Simulation summary

[r2SCAN] silicon(IV) oxide(110) (C222_1), d_slab = 13.1 Å: surface energy σ = 1.91 J m-2 [measured: SiO2 (phase not stated): mean surface energy = 0.287 J/m²]
[PBE] TiO (P-62m), (10-10) surface, 7.3 Å film: surface energy σ = 1.88 J m-2
[PBE] ordered In0.5Ga0.5Se(110) (P4/mmm), d_slab = 8.5 Å (remark: doubtful: it includes the strain energy of another functional's geometry): surface energy σ = 0.17 J m-2
[PET-MAD-S 1.6+D3(BJ) (machine-learned potential)] Al2Sc2YN5(100) (C2/m), d_slab = 13.8 Å: surface energy σ = 3.49 J m-2
[PBEsol] ordered AlAs0.5Sb0.5(010) (Cm), d_slab = 5.3 Å: surface energy σ = 0.36 J m-2
[PET-MAD-S 1.6 (machine-learned potential)] HfZr2CN2 (Immm), (010) surface, 6.9 Å film: surface energy σ = 1.68 J m-2
[SevenNet-0 (machine-learned potential)] GeSi2N4(010) (P2_1/m), d_slab = 4.4 Å: surface energy σ = 2.39 J m-2
[r2SCAN] metallic silver(10-11) (R-3m), d_slab = 7.4 Å: surface energy σ = 0.94 J m-2 [measured: Ag (Fm-3m): mean surface energy = 1.1 J/m² (at the melting point)]
[LDA] PdPtGeSi(010) (P2_1/m), d_slab = 7.2 Å (remark: doubtful: it includes the strain energy of another functional's geometry): surface energy σ = 1.74 J m-2
[vdW-DF-cx] ordered Cd0.5Hg0.5S(11-20) (P3m1), d_slab = 8.3 Å (remark: doubtful: it includes the strain energy of another functional's geometry): surface energy σ = 0.38 J m-2
[LDA] ordered Ga0.4Al0.6P(010) (Cm), d_slab = 3.9 Å (remark: doubtful: it includes the strain energy of another functional's geometry): surface energy σ = 0.85 J m-2
[PBEsol] ordered CdS0.5Se0.5(110) (P4/mmm), d_slab = 5.5 Å: surface energy σ = 0.27 J m-2
[PBEsol] WVZrC2(11-20) (R3m), d_slab = 9.3 Å: surface energy σ = 3.13 J m-2
[PBEsol] ordered W0.2Mo0.8(010) (Fmmm), d_slab = 6.7 Å: surface energy σ = 3.26 J m-2
[LDA] AgPAsI (Pmm2), (110) surface, 5.5 Å film (remark: doubtful: it includes the strain energy of another functional's geometry): surface energy σ = 0.17 J m-2
[r2SCAN] PdTh(001) (Pnma), d_slab = 11.6 Å: surface energy σ = 1.45 J m-2